In4Al3GaO12 [P-1] was studied in HSE06, where its lowest optical phonon at the zone centre (negative if imaginary) equals 91.95 cm⁻¹. 3R-MoS$_{2}$ [#160] was studied in optPBE-vdW, where its lowest optical phonon at the zone centre (negative if imaginary) equals 273.3 cm⁻¹. Within SevenNet-0 (machine-learned potential), Cu2InGaSe4 [I-4] (-1% uniaxial strain along [110]) is found to have a lowest optical phonon at the zone centre (negative if imaginary) of 49.15 cm⁻¹. calcium silver germanide (CaAg$_{2}$Ge$_{2}$) [#139] (under uniaxial strain of +2% in the [110] direction) was studied in PET-MAD-S 1.6 (machine-learned potential), where its lowest optical phonon at the zone centre (negative if imaginary) equals 54.50 cm⁻¹. LaScO2 [R-3m] (at 12 GPa) was studied in GGA-PBEsol, where its lowest optical phonon at the zone centre (negative if imaginary) equals 130.9 cm⁻¹. magnesium beryllium zinc telluride (MgBeZn$_{2}$Te$_{4}$) [#160] (biaxial ε$_{∥}$ = -2.4%, (10$\bar{1}$0) plane) was studied in HISS, where its lowest optical phonon at the zone centre (negative if imaginary) equals 32.83 cm⁻¹. Within GGA-PBEsol, the Ta-Ru compound TaRu$_{3}$ [#194] is found to have a lowest optical phonon at the zone centre (negative if imaginary) of 50.27 cm⁻¹. strontium gold zinc silicide (Sr$_{2}$Au$_{2}$ZnSi$_{5}$) [#38] (under uniaxial strain of +1% in the [100] direction) was studied in r²SCAN, where its lowest optical phonon at the zone centre (negative if imaginary) equals 70.67 cm⁻¹. Within r²SCAN, yttrium indium nitride (Y$_{5}$InN$_{6}$) [#10] (biaxial ε$_{∥}$ = +0.8%, (010) plane) is found to have a lowest optical phonon at the zone centre (negative if imaginary) of 81.23 cm⁻¹. indium aluminum nitride (InAl$_{2}$N$_{3}$) [#164] (under uniaxial strain of +3% in the [1$\bar{1}$00] direction) was studied in GGA-PBEsol, where its lowest optical phonon at the zone centre (negative if imaginary) equals 148.5 cm⁻¹, its mean lattice thermal conductivity at 300 K equals 10.44 W/(m K), its lattice thermal conductivity across the c axis at 300 K equals 11.01 W/(m K) and its mean lattice thermal conductivity at 300 K with a single isotope of each element equals 10.45 W/(m K). Within PET-OMat-S (machine-learned potential), ZnSiN2 [R3m] is found to have a lowest optical phonon at the zone centre (negative if imaginary) of 175.5 cm⁻¹, a mean lattice thermal conductivity at 300 K of 40.48 W/(m K), a lattice thermal conductivity across the c axis at 300 K of 44.44 W/(m K), a lattice thermal conductivity along the c axis at 300 K of 32.54 W/(m K) and a mean lattice thermal conductivity at 300 K with a single isotope of each element of 45.19 W/(m K). the Ni-Au-Ag compound Ni$_{2}$AuAg$_{3}$ [#123] was studied in EAM (force field), where its lowest optical phonon at the zone centre (negative if imaginary) equals 57.74 cm⁻¹. Within GGA-PBEsol, strontium aluminum oxide (SrAl$_{2}$O$_{4}$) [#5] (biaxial ε$_{∥}$ = +1.5%, (010) plane) is found to have a lowest optical phonon at the zone centre (negative if imaginary) of 71.35 cm⁻¹, a mean electronic relative permittivity of 2.949 and a long-wavelength refractive index (mean over directions) of 1.717. As measured, unstrained SrAl2O4 (P21) has a refractive index of 1.649 (at 589 nm, least principal value). CdI2-type GeI2 [P-3m1] (-0.75% biaxial strain in the (0001) plane) was studied in rVV10, where its lowest optical phonon at the zone centre (negative if imaginary) equals 65.50 cm⁻¹. LaAu2Ga2 [I4/mmm] was studied in GGA-PBEsol, where its lowest optical phonon at the zone centre (negative if imaginary) equals 19.56 cm⁻¹. TiSiO$_{4}$ [#216] was studied in MACE-MPA-0 (machine-learned potential), where its lowest optical phonon at the zone centre (negative if imaginary) equals -57.94 cm⁻¹. potassium lithium tin sulfide (KLiSnS$_{2}$) [#12] (external pressure of 3 GPa) was studied in HSE06, where its lowest optical phonon at the zone centre (negative if imaginary) equals 28.52 cm⁻¹. Within LDA, β-PbO2 [P42/mnm] (+1.5% biaxial strain in the (110) plane) is found to have a lowest optical phonon at the zone centre (negative if imaginary) of 51.22 cm⁻¹. the Ti-Nb-Ru compound TiNbRu [#107] was studied in r²SCAN, where its lowest optical phonon at the zone centre (negative if imaginary) equals 173.5 cm⁻¹. the Ta-Ni compound TaNi$_{5}$ [#216] (under uniaxial strain of +1.2% in the [111] direction) was studied in EAM (force field), where its lowest optical phonon at the zone centre (negative if imaginary) equals -27.83 cm⁻¹. kesterite-type Cu$_{2}$ZnSnSe$_{4}$ (+4.5% [110]/[001] shear strain) was studied in vdW-DF2, where its lowest optical phonon at the zone centre (negative if imaginary) equals 51.79 cm⁻¹. Within optB88-vdW, Cs2CaH2F2 [I4/mmm] (at 2 GPa) is found to have a lowest optical phonon at the zone centre (negative if imaginary) of 60.02 cm⁻¹. Within HSE06, the Mn-Co-Pt-Ni compound MnCoPtNi [#47] (biaxial ε$_{∥}$ = -1.5%, (001) plane) is found to have a lowest optical phonon at the zone centre (negative if imaginary) of 149.2 cm⁻¹. Within HSEsol, Ga$_{3}$NAs$_{2}$ [#156] is found to have a lowest optical phonon at the zone centre (negative if imaginary) of 56.93 cm⁻¹.